formula; symmetry; functional; depth of the opposite-spin VBM below the overall VBM [eV]; energy of the other spin channel's band edge above the conduction band minimum [eV]
LiCaCrF6; P-31c; r2SCAN+U; 2.32; 0.81
RbNpO5C; Pmn2_1; r2SCAN+U; 1.24; 0.28
SrCeInCl6 (strontium cerium indium chloride); P-31c; r2SCAN+U; 0.64; 0.83
Fe4OF7; Cm; r2SCAN+U; 0.41; 1.80
Mn3FeO8 (manganese iron oxide); P6_3mc; r2SCAN+U; 0.22; 0.90
Zn2Cr2O7; Cm; r2SCAN+U; 1.16; 0.19
Mg30NiFeO32 (magnesium nickel iron oxide); P4/mmm; r2SCAN+U; 0.91; 0.68
Rb5OsO6 (rubidium osmium oxide); C2/m; r2SCAN meta-GGA; 1.45; 0.21
NbVO4 (niobium vanadium oxide); C2; r2SCAN+U; 2.46; 0.03
EuAtCl; Pnma; r2SCAN+rVV10; 2.24; 0.44
MnLi4Si2O7; Cc; r2SCAN+U; 0.91; 0.49
TlAgPuBr5; C2/c; r2SCAN+U; 0.42; 1.69
UTl2Br2Cl4; C2/m; r2SCAN+U; 0.96; 0.95
K-Eu-Hg-Bi compound KEuHgBi; F-43m; r2SCAN+rVV10; 0.50; 0.27
Eu2BiVO6 (europium bismuth vanadium oxide); Cmc2_1; r2SCAN meta-GGA; 3.10; 0.42
CoMnCr4S8; F-43m; r2SCAN meta-GGA; 0.38; 0.44
CeAmZr2O7; Imma; r2SCAN+U; 2.68; 1.33
AuCrI4 (gold chromium iodide); C2/c; r2SCAN+U+rVV10; 0.09; 1.71
Fr2KMnF6; I4/mmm; r2SCAN+U; 1.89; 2.08
KTlWF6 (potassium thallium tungsten fluoride); P-31c; r2SCAN+U; 2.40; 0.58
CaPu4O12 (calcium plutonium oxide); C2/m; r2SCAN+U; 0.84; 0.68
Ac2NpPuN6 (actinium neptunium plutonium nitride); P2_1/c; r2SCAN meta-GGA; 0.25; 0.42
C6H6CuN8O4; P2_1/c; r2SCAN+rVV10; 0.55; 1.55
K2Ac2NpS6 (potassium actinium neptunium sulfide); C2/m; r2SCAN+rVV10; 0.62; 0.61
PuNa2Br2Cl4; C2/m; r2SCAN+U; 0.16; 1.09
CuNa2SiS4; I-4; r2SCAN meta-GGA; 0.06; 3.24
CoFeV4O12; P1; r2SCAN+U; 1.32; 0.05
CaPaP2O8; P-1; r2SCAN meta-GGA; 3.09; 0.59
CsAgUSe3 (cesium silver uranium selenide); Cmcm; r2SCAN+rVV10; 0.90; 0.93
CrPO4; Pnma; r2SCAN+U; 0.88; 1.23
V2MoSiO6; P1; r2SCAN+U; 1.48; 1.25
TlCeIn2Cl6; R3; r2SCAN+U; 0.72; 0.78